Simulation summary

Q: What does r2SCAN shifted to the HSE06 gap give for RbAsF4 (P21, monoclinic)?
A: The refractive index extrapolated to infinite wavelength is 1.50, the ε∞ is 2.26, the n(589 nm) is 1.52, the birefringence in the long-wavelength limit is 0.070, the Δn at 589 nm is 0.073 and the constringence is 51.

Task: estimate the r2SCAN+U+rVV10 result for Cs2CuHgCl6 (I4/mmm, tetragonal).
Answer: nearest-neighbour bond length d(Cu–Cl) 2.29 Å, nearest-neighbour bond length d(Hg–Cl) 2.37 Å and nearest-neighbour bond length d(Cs–Cl) 3.66 Å

Q: What does r2SCAN give for La2MgPd4As3 (P-4m2, tetragonal)?
A: The formation energy is -1.00 eV atom⁻¹.

Task: estimate the r2SCAN result for W2Mn4Al3C3 (C2/c, monoclinic).
Answer: nearest-neighbour bond length d(W–C) 2.01 Å, nearest-neighbour bond length d(Mn–C) 2.02 Å and nearest-neighbour bond length d(Mn–Al) 2.73 Å

Task: estimate the r2SCAN result for CaPtSbO6 (P-31c).
Answer: saturation magnetisation μ_0M_s 0.099 T and spin polarization ratio at the Fermi level -99 %

Q: What does r2SCAN+U give for Cs2PuB2O7 (C2/c)?
A: The Cs 5p orbital occupancy per atom is 5.9, the DOS-weighted average of E − E_VBM over occupied Cs 5p states is -6.54 eV, the Pu 6d orbital occupancy per atom is 1.6, the DOS-weighted average of E − E_VBM over occupied Pu 6d states is -3.73 eV, the Pu 5f orbital occupancy per atom is 4.7 and the DOS-weighted average of E − E_VBM over occupied Pu 5f states is -1.77 eV.

Task: estimate the r2SCAN+rVV10 result for TmAgTe2 (P-3m1).
Answer: energy separation ΔE to the next valence band 0.00 eV

Q: What does r2SCAN give for LiAuF5 (P-1, triclinic)?
A: The volume is 13.8 Å^3/atom.

Task: estimate the r2SCAN result for TlFeS2 (C2/m).
Answer: C11 26.6 GPa, C12 8.2 GPa, C13 14.6 GPa, C22 69.5 GPa, C23 13.8 GPa and C33 27.3 GPa

Q: What does r2SCAN give for Sc6MgAl (P4/mmm)?
A: The ε1 at 633 nm is -6.5 and the imaginary part of the dielectric function at 633 nm is 14.

Task: estimate the r2SCAN result for YbAg2 (I4/mmm, tetragonal).
Answer: average interband ε₂ between 800 and 2500 nm 31

Task: estimate the r2SCAN result for Zr8Pd3In (P4/mmm).
Answer: CIELAB lightness L* 82, redness (a*) 0.00, CIELAB b* 2 and C*ab 2